Computed values

According to HSE06, the sodium gold sulfide NaAuS (space group C2/m) (temperature: 300) has a lattice thermal conductivity in its best direction at 300 K by the Boltzmann equation in HSE06 of 2.01 W/(m K), a mean lattice thermal conductivity with one isotope of each element at 300 K by the Boltzmann equation in HSE06 of 1.30 W/(m K), a share of the heat-carrying phonons' scattering that is by four-phonon collisions at 300 K by the Boltzmann equation in HSE06 of 20.0 %, a free path beyond which half of the heat is carried at 300 K by the Boltzmann equation in HSE06 of 12.1 nm, a lattice thermal conductivity along a at 300 K by the Boltzmann equation in HSE06 of 0.93 W/(m K) and a lattice thermal conductivity along b at 300 K by the Boltzmann equation in HSE06 of 0.98 W/(m K).